formula & symmetry & system & method & remark & surface energy per unit area [J/m^2] \\
\hline
AgTlI$_{2}$ & I4/mcm, tetragonal & (100) slab, 4.1 Å thick film & MACE-MPA-0 (machine-learned potential) & - & 0.06 \\
La$_{6}$CO$_{5}$ & C2/m, monoclinic & (010) slab, 5.5 Å thick film & HISS & doubtful: it includes the strain energy of another functional's geometry & 1.20 \\